DFT results

According to DFT-r2SCAN, Ir2WTa in No. 51 (remark: metallic, and in good metals electrons carry most of the heat) has a bulk/shear modulus ratio of 2.10, a longitudinal acoustic velocity of 5.10 km/s, a transverse speed of sound of 2.75 km/s, a mean sound velocity vm of 3.07 km/s, a Debye temperature TD of 368 K and a lower limit of lattice thermal conductivity of 0.95 W/(m K).
According to r²SCAN+rVV10, Ag2SbTe2 in No. 2 has a bulk/shear modulus ratio of 2.52, a longitudinal acoustic velocity of 2.69 km/s, a transverse speed of sound of 1.37 km/s, a mean sound velocity vm of 1.53 km/s, a Debye temperature TD of 150 K and a lower limit of lattice thermal conductivity of 0.33 W/(m K).